First-principles data

compound  space group  case  functional  remark  result
Mo  Im-3m  Cl-O pair (Cl on Mo's site and interstitial O), 108-site supercell, 2.36 Å apart, sharing no host neighbours, O beside 5 Mo  PBEsol on rescaled r2SCAN geometries  not checked against measurements; the interaction reaches far, so further shells and periodic images may matter  binding energy (positive if they attract) 1.924 eV
N2H4* + Cl* → NH2NH* + HCl* over Ru(0001) at an Cl precoverage of 5.9 per nm²  -  1.02 nm² cell  rev-vdW-DF2  this method missed its lab check on clean surfaces' barriers  activation barrier from the separately adsorbed reactants 1.80 eV; reverse activation barrier from the separately adsorbed products 0.84 eV
zincblende ZnS  -  diffusion of interstitial Ru, path: the lowest for long-range travel, charge 0  PBEsol  not checked against measurements  lowest principal value of the saddle's elastic dipole less the ground state's orientation average (positive if it expands the crystal) 0.6 eV; middle principal value of the saddle's elastic dipole less the ground state's orientation average (positive if it expands the crystal) 4.5 eV; highest principal value of the saddle's elastic dipole less the ground state's orientation average (positive if it expands the crystal) 7.2 eV
polar orthorhombic (Pca21) Hf0.5Zr0.5O2 with N on 1.56% of the anion sites and F on 1.56% of the anion sites  -  stress-free, one quasi-random Hf16Zr16O62NF cell, uniform polarization reversal with the polar and spacer layers swapping roles  r2SCAN  not checked against measurements; another path to the same state is lower  switching barrier 81.2 meV per formula unit
unpassivated Si0.5Ge0.5(100), p(2×2) buckled-dimer reconstruction  -  etch step PF3(g) → F (on 1 Si) + PF2 (on 1 Ge) (PF3 breaking its P-F bond), 1.22 nm² cell  rev-vdW-DF2//r2SCAN+rVV10  not checked against measurements; a higher saddle may lie on the way; one random arrangement of the alloy  activation barrier (from the adsorbed state) 0.45 eV; transition-state energy (relative to the separated reactants) -0.21 eV; reverse barrier 1.06 eV
beta-Si3N4  -  (Al_{Si} + C_{N}) complex, in its lowest form at each charge  r2SCAN  not checked against measurements  lowest principal value of the elastic dipole (positive if it expands the crystal) (charge 0) -4.3 eV; middle principal value of the elastic dipole (positive if it expands the crystal) (charge 0) 13.2 eV; highest principal value of the elastic dipole (positive if it expands the crystal) (charge 0) 16.4 eV
(111) surface of germanium with every outermost atom terminated by a single hydrogen atom  -  etch step (*Ge)2GeF2 + HF(g) + HF(g) → (*Ge)GeF3 + *GeH + HF(g) (HF breaking the Ge-Ge back bond, with a second HF as the proton's relay; once the site has reacted with 1 HF), 1.25 nm² cell  r2SCAN+rVV10  not checked against measurements  co-adsorption energy of both molecules before reaction (negative if bound) -1.00 eV; reaction energy (from the separated reactants to the separated products) -0.10 eV; reaction energy (from the separated reactants to the adsorbed products, before desorption) -0.44 eV; desorption energy of the gaseous product 0.35 eV
reactant-side complex on the gas-phase abstraction pathway from Ta(CH3)3Cl2 + Cl to Ta(CH2)(CH3)2Cl2 + HCl  -  doublet  ωB97M-V//ωB97X-D3(BJ)  not checked against measurements  enthalpy at 298 K relative to the separated reactants -27.5 kJ/mol
amorphous In-Ga-Zn oxide (In:Ga:Zn = 2:1:3)  -  O atom (bonded to 2 In and 2 Zn; 3.37 Å from the defect) at an O vacancy holding two H (charge 0; as two H on metals; the missing O was bonded to 4 In; nearest metals In at 2.2 Å, In at 2.3 Å, In at 2.4 Å, In at 2.8 Å and Zn at 3.0 Å)  r2SCAN  such values missed their lab check; a learned potential made the glass; the sign means little, as η is near 1  quadrupole coupling C_Q of ¹⁷O -1.59 MHz; field-gradient asymmetry η 0.95
Al(N(CH3)2)2Cl → Al(N(CH3)2)Cl + N(CH3)2 (all species adsorbed, RuAl(110), Al/Ru termination)  -  -  optB88-vdW//rev-vdW-DF2  the same calculation in rev-vdW-DF2 missed its lab check  activation barrier from the adsorbed reactant 0.66 eV; energy of the transition state relative to the gas-phase reactant -2.32 eV
Si–H bond-breaking reaction of SiH2(OH)-H with water in the aqueous phase  -  3 further explicit waters, in pure water, associative path  ωB97M-V/SMD//B3LYP-D4  this method missed its lab check  Gibbs energy barrier at 25 °C (largest rise from the reactants or any minimum reached first) 108.4 kJ/mol; log10 of the Eyring rate per bond in s⁻¹ (25 °C, in pure water) -6.2
initially bare 4H-SiC(11-20), after adsorbing 18.6 Cl per nm²  -  1.07 nm² cell  r2SCAN+rVV10  a rebuilt layer, which a real surface needn't reach  mean Bader charge before the modification (surface Si bonded to 1 Cl of the added atoms) 2.85 e; mean Bader charge after the modification (surface Si bonded to 1 Cl of the added atoms) 2.90 e; mean length of the intact back bonds to C before the modification (surface Si bonded to 1 Cl of the added atoms) 1.858 Å; mean length of the intact back bonds to C after the modification (surface Si bonded to 1 Cl of the added atoms) 1.858 Å
iodine loss from adsorbed CH3CH2I (CH3CH2I* → C2H5* + I*) on the Ir(111) slab carrying 1.9 preadsorbed C5H4Me groups per nm²  -  1.61 nm² cell  rev-vdW-DF2  this method missed its lab check on clean surfaces' barriers; any barrier to entering the layer is left out; further bonds break past the saddle  energy of the transition state relative to the gas-phase reactant -0.56 eV
aqueous-phase acid hydrolysis by H3O⁺ of the Si–O linkage in titanium silicate modeled as the cluster Si(OH)3-OTi(OH)3  -  3 further explicit waters, etchant at 1 mol/L, an alternative to the lowest path found, associative path  PBE0-D3(BJ)/SMD//B3LYP-D4  this method missed its lab check; the metal has fewer neighbors than in many solids, so may react far more easily than its film; the metal may hold too few waters; forms with a further bridge, which can be much lower, were left out  Gibbs energy barrier at 25 °C (largest rise from the reactants or any minimum reached first) 59.7 kJ/mol
HfZrO4  Pc  S_{O}, polar orthorhombic phase, Hf and Zr in alternate (001) planes, charge +1, spin 1/2, on the O site with 2 Hf and 1 Zr at a mean 2.11 Å, about C1 symmetry, nucleus: O with 2 Zr at 2.14 to 2.28 Å and 2 Hf at 2.15 to 2.30 Å, 2.75 Å from the atom with the most spin  DD-PBE0 on HSE06 geometries  this charge is never the stable one  isotropic ¹⁷O hyperfine coupling a -16.0 MHz; axial ¹⁷O hyperfine coupling b (A∥ = a + 2b) -9.26 MHz; quadrupole coupling eQVzz/h of ¹⁷O 1.05 MHz; net spin on the atom (in its Voronoi cell) 0.057 electrons
the aqueous oxidation of the Al-N bond of Al(OH)2(H2O)-NH2 (a cluster model of AlN) by H2O2  -  3 further explicit waters, etchant at 1 mol/L, multistep oxidation  LC-ωPBE-D3(BJ)/SMD//B3LYP-D4  this method missed its lab check; the change with temperature is unreliable; the metal has fewer neighbors than in many solids, so may react far more easily than its film; the metal may hold too few waters; ωB97M-V's barriers on metals are below measured ones  log10 of the Eyring rate per bond in s⁻¹ (80 °C, 1 mol/L of etchant) -14.6